AcBiLi2RbSb (space group C2/m) was studied in r²SCAN, where its compression modulus equals 24 GPa. Within SevenNet-l3i5 (machine-learned potential), HfZrNi12Sb2 (hafnium zirconium nickel antimonide) (space group I4/mmm) is found to have a compression modulus of 193 GPa. La3BiTe2 (lanthanum bismuth telluride) (space group C2/m) was studied in r²SCAN, where its compression modulus equals 55 GPa. Cr2HfVN4 (chromium hafnium vanadium nitride) (space group R3m) was studied in PET-OMat-S (machine-learned potential), where its compression modulus equals 202 GPa.